First-principles data

Si(100)-(2×1)-H phase with all dimers doubly occupied as H–Si–Si–H, band of the symmetric C-H stretch of CH2 bonded to two C (mixed with the symmetric C-H stretch of CH2 bonded to C and Si; one mode per cell) at the reacting site after the step Si-H* + Si(nPr)(OMe)3 → Si-Si(nPr)(OMe)2* + MeOH, cell area 1.2 nm²; rev-vdW-DF2 (remark: the product may have lower forms); harmonic wavenumber: 2900 cm-1